At the HSE06 level, a C interstitial in baddeleyite (ZrO2) (total magnetization (μB): 1 for q = -1, 0 for q = -2, metastable minimum for q = -2) (remark: one charge is never the lowest (negative U); the host also self-traps holes; such barriers missed their lab check, and real ones can be far lower) shows a classical barrier to hole trapping by the defect in charge state -2, from configuration-coordinate curves of 1.78 eV and a Marcus-theory energy barrier to hole capture, initial charge -2 of 1.35 eV. According to LAK on r²SCAN geometries, an O atom (bonded to 4 Zn; 3.90 Å from the defect) at interstitial H (charge -1; as H on metal; nearest metals Zn at 1.7 Å, Zn at 1.7 Å, Zn at 2.6 Å, Zn at 2.7 Å and Zn at 2.9 Å) in amorphous indium-zinc oxide (1:2 In:Zn) (remark: such values missed their lab check; a learned potential made the glass; usually not the lowest form at this charge; includes a lasting rearrangement of the glass) has a ¹⁷O quadrupolar coupling constant C_Q of 1.08 MHz. At the HSE06 level, H-decorated P_Si near the (001) Si–Al2O3 interface (3.2 Å deep in Si, interface 1, top Al2O3/Si(001) interface) (remark: one site in one model) shows a net spin moment, q = +1 of 1 Bohr magnetons and a max. Hirshfeld spin per atom (P, q = +1) of 0.30 Bohr magnetons. According to transition-state theory on r²SCAN+rVV10, one N2 molecule in amorphous InGaZnO4 (at one cell's bottleneck, centred 1.98 Å from the nearest atom of the undisturbed glass, closest contact N to O 1.60 Å) (remark: not checked against measurements; a learned potential made the glass; bonds of the glass change; the gas reacts beyond the saddle; the gas is partly an ion, which semilocal DFT favours; a lower path may be missing; uncertain by an order of magnitude or more; a real film may be far more permeable) has a common logarithm of that cell's permeation coefficient in mol/(m s Pa) for a dilute gas at 25 °C of -77.7, a common logarithm of that cell's permeation coefficient in mol/(m s Pa) for a dilute gas at 200 °C of -54.9 and a common logarithm of that cell's permeation coefficient in mol/(m s Pa) for a dilute gas at 400 °C of -43.4. According to harmonic transition-state theory on RPBE//rev-vdW-DF2, N2* ⟶ 2 N* on Ni2Al3(10-11) with Al termination has a log10 of the forward rate constant in s⁻¹ at 200 °C of 1.8, a log10 of the forward rate constant in s⁻¹ at 300 °C of 3.8, a log10 of the forward rate constant in s⁻¹ at 400 °C of 5.2, a 300 °C reverse rate constant per site at unit coverages, log10(k/s⁻¹) of -22.1 and a log10 of the reaction probability per incident gas molecule at 300 °C of -9.7. According to HSE06 on r²SCAN+rVV10 geometries, zinc blende AlN with Sr on 25% of the cation sites and Sn on 25% of the cation sites (stress-free, one quasi-random Al24Sr12Sn12N48 cell) (remark: this method missed its lab check) has a computed E_g (counting any defect levels) of 1.09 eV. According to PBEsol + non-self-consistent spin-orbit coupling on rescaled r²SCAN geometries, a self-supporting film (orientation (110), thickness 2.92 nm) of Al2Pt [No. 225] (at 300 K, for charge transport in the [001] direction in a slab of 14 atomic planes) (remark: not checked against measurements) has a G_ball/W (ΔE_F = -0.2 eV) of 22.4 G₀/nm, a G_ball/W (ΔE_F = -0.1 eV) of 21.9 G₀/nm, a G_ball/W (ΔE_F = +0.1 eV) of 20.6 G₀/nm and a G_ball/W (ΔE_F = +0.2 eV) of 20.7 G₀/nm. According to r²SCAN on HSE06 geometries, N on O's site next to Ta on Hf's site in HfZrO4 [Pc] (polar orthorhombic phase, Hf and Zr in alternate (001) planes, charge +1, spin 1/2, on the O site with 2 Hf and 1 Zr at a mean 2.11 Å, about C1 symmetry, nucleus: Zr with 6 O at 2.03 to 2.26 Å and 1 N at 2.28 Å, 2.28 Å from the atom with the most spin) (remark: this charge is never the stable one) has a Voronoi atomic spin population ρ of -0.008 electrons. At the r²SCAN level, an excess Sn atom in non-crystalline TaB2 (relaxed from the largest voids, site-averaged) (remark: a learned potential made the glass) shows a Bader partial charge of tin at the transition state of the lowest-activation-energy hop of 0.25 e, an atomic volume of Sn from Bader analysis, saddle point of the easiest hop of 16.9 Å³, a magnetic moment of Sn at the saddle point of the lowest-barrier hop of 0 Bohr magnetons and a d_min(Sn–X), X = any atom, at the lowest-energy-barrier saddle point of 2.17 angstrom. At the HSE06 on r²SCAN geometries level, MgZnO2 (Pmc21) with In on 6.25% of the Mg sites (1.3×10²¹ cm⁻³) (ordered alloy, periodic array of neutral dopants, at the undoped r2SCAN lattice, no spin-orbit coupling) (remark: this method missed its lab check) shows a computed host band gap change from the same number of free electrons alone (jellium countercharge, no dopant atoms) of -0.164 eV, a shift of the absorption edge to higher energy in the dopant-free host with the same number of extra electrons in jellium of 0.994 eV, an electron optical effective mass (undoped host, same electron concentration, jellium background) of 0.473 m_e and an unscreened ħω_p (undoped host, same electron count, jellium background) of 1.96 eV. According to r²SCAN+rVV10, anatase-phase TiO2 in which 1 In and 1 V replace Ti atoms in a cell of 16 formula units (most stable configuration found, fully relaxed cell, P1 symmetry) (remark: not checked against measurements) has a VBM O fraction of 0.96, a vanadium character of the conduction-band-edge states of 0.75, an oxygen character of the conduction-band-edge states of 0.15 and a titanium character of the conduction-band-edge states of 0.10. According to HSE06 (relaxed in HSE06) + transition-state theory with r²SCAN prefactors, H interstitial in an amorphous In-Ti mixed oxide (In:Ti = 5:1 by moles of metal) (site-averaged) (remark: a learned potential made the glass; not checked against measurements; leaves out hops that are too fast for the theory, which lowers the mean) has a log10 of the intersite proton jump rate in Hz at 100 °C, lowest-barrier hop between O sites, charge state +1 of 3.5, a log10 of the intersite proton jump rate in Hz at 250 °C, lowest-barrier hop between O sites, charge state +1 of 6.3 and a log10 of the intersite proton jump rate in Hz at 400 °C, lowest-barrier hop between O sites, charge state +1 of 7.9. According to transition-state theory on r²SCAN on r²SCAN+rVV10 geometries, one HF molecule in a-As2Se3 (remark: not checked against measurements; a learned potential made the glass; may hold only below about 10^3 Pa; uncertain by an order of magnitude or more; a real film may be far more permeable; in some cells a lower path may be missing, or the gas only turns or shifts at the saddle) has a 5-cell median of log₁₀ permeability at 25 °C in the dilute limit, with permeability in mol·m/(m²·s·Pa) of -21.4. At the r²SCAN ΔSCF on r²SCAN+rVV10 geometries level, a Ni atom (in C8H18N2Ni; bonded to H and 2 N, and to 2 Si of the surface) of the adsorbed product of the step Si-H* + Ni(iPr-amd)2 → Si-Ni(iPr-amd)* + HiPr-amd (iPr-amd = N,N'-diisopropylacetamidinato) on H-terminated Si(100)-(2×1) (one H per dimer atom) (at a coverage of 0.85/nm²) (remark: not checked against measurements; the product may have lower forms; less sure for a transition metal in a compound) shows a Ni 2p3/2 chemical shift referenced to the nickel atom bonded to 4 C in the free Ni(CO)4 molecule of -4.01 eV, an initial-state contribution to the nickel 2p3/2 chemical shift from nickel with 4 bonded carbon neighbours in Ni(CO)4 vapour of -2.20 eV and a final-state relaxation contribution to the Ni 2p3/2 chemical shift from nickel bonded to 4 carbon atoms in the free Ni(CO)4 molecule of -1.81 eV. According to r²SCAN ΔSCF on r²SCAN+rVV10 geometries, a surface Al atom (bonded to 3 N, and to Cl of the adsorbate; 1.7 Å below the adsorbate-free surface's top heavy atom) beside reacted SiH2Cl2 (split into ClH2Si (on Al and F) and Cl (on Al)) on AlN(0001) with 3/4 ML of F (1 ML = one per top-layer Al atom) (at a coverage of 1.00/nm²) (remark: its lab check passed, but had no case like this; the slab has an unscreened polarization field; other products may be lower) has a final-state contribution to the Al 2p3/2 core-level shift relative to the substrate peak of 0.14 eV. At the LAK on r²SCAN geometries level, an O atom (bonded to 2 Ga and 1 Zn; 3.67 Å from the defect) at interstitial H (charge -1; as a hydroxyl; nearest metals Zn at 2.3 Å, Zn at 2.4 Å, Ga at 2.6 Å, Zn at 2.6 Å and In at 3.0 Å) in amorphous In-Ga-Zn oxide (In:Ga:Zn = 1:3:6) (remark: such values missed their lab check; a learned potential made the glass; metals trap two of the electrons, and in HSE06 such forms are almost never as stable as charge +1; includes a lasting rearrangement of the glass) shows a ¹⁷O quadrupolar coupling constant C_Q of 4.82 MHz. According to RPBE//rev-vdW-DF2, the reaction H2O* + O* → 2 OH* on Al-terminated D023-ZrAl3(110) (remark: not checked against measurements) has an energy change of the surface reaction, each species adsorbed on its own of -0.93 eV. At the rev-vdW-DF2 level, the reaction Ru(CH2CHCHCH2)(PhEt)* → Ru(CH2CHCCH2)(PhEt)* + H* on Ru(10-15) precovered with 5.9 O per nm² (1.69 nm² cell, PhEt: ethylbenzene) (remark: the layer rearranges into a higher form than its reference, and a lower one may exist; the search may have missed a lower arrangement of the layer) shows a breaking C-H bond distance at the TS of 1.63 angstrom, a modulus of the imaginary harmonic frequency of the transition structure on a rigid slab of 795 cm-1, a net Bader charge of the adsorbate at the transition state of -0.39 e and a change in forward activation energy on including zero-point energy of -0.17 eV. According to r²SCAN+rVV10, the band of the Mo-O stretch of O bonded to Mo and Si (mixed with the Si-O stretch of O bonded to Mo and Si; one mode per cell) at the reacting site after the step O-MoCl4* + SiH4 → O-MoHCl3* + SiH3Cl (earlier: MoCl5 binds at O-H and loses Cl as HCl) on α-cristobalite SiO2(101) with 4.9 single silanols per nm² (1.6 nm² cell) (remark: the product may have lower forms) has a mean internuclear distance r of the bonds taking part in the stretch of 1.787 angstrom. According to PBE0-D3(BJ)/SMD//B3LYP-D4, the breaking of the Si-O bond in a cluster model of SiO2, Si(OSiH3)(OH)2-OSiH3, on reaction with F⁻ in the aqueous phase (associative pathway, 2 additional explicit waters, etchant concentration 1 mol/L) (remark: this method missed its lab check) has a Gibbs free energy barrier at 25 °C (largest rise from the reactants or any preceding minimum) of 52.5 kJ mol⁻¹ and a log10 of the per-bond transition state theory rate in s⁻¹ at 25 °C in 1 M etchant of 3.6. At the BEEF-vdW on rev-vdW-DF2 geometries level, an ordered monolayer of the alcohol C8H18O (R-OH → RO* + H*, R = octyl, H* on a surface anion) on bare RuO2(110) (5.1 molecules per nm², 2 per cell) (remark: not checked against measurements; r2SCAN+rVV10's magnetism here may be an artefact) shows a Φ_bare of 5.78 eV. According to r²SCAN, In at the fcc Cu Σ9 (114)[1-10] symmetric tilt GB (Cu substitutional site, 0.6 Å off the boundary plane, 1 solute/1.08 nm²) (remark: this method missed its lab check) has a ΔE_seg (bulk Cu substitutional reference, negative = exothermic segregation) of 0.00 eV. At the HISS level, defect complex of N_O and H near the interface of amorphous HfO2 on amorphous In2O3 (0.6 Å into the a-In2O3 from interface 1) (remark: one site in one model; includes a wider rearrangement of the stack; a lower state of another sort isn't counted; the passivant doesn't stay bonded at the defect; an unsure charge correction; its depth differs with its charge; not checked against measurements) shows an energy of reaction for passivation, atoms referenced to H2 molecules, Fermi energy at midgap of a-In2O3 (negative = exothermic) of -2.29 eV. At the HSE06 level, a He interstitial in rutile GeO2 (lowest-energy state along the hop path) (remark: not checked against measurements) shows a relaxation volume in charge state 0 of 3.9 Å³.